{"formula": "H-covered Si(001)-2×1, strained by +1.5% in its plane", "case": "reaction SiH2(g) + H* → SiH3* (insertion in a surface bond) at a surface Si atom, 2.44 nm² cell", "xc": "r2SCAN+rVV10", "bond distance of the new Si-Si bond in the product state [angstrom]": 2.34, "length of the newly formed Si-H bond in the product [angstrom]": 1.49}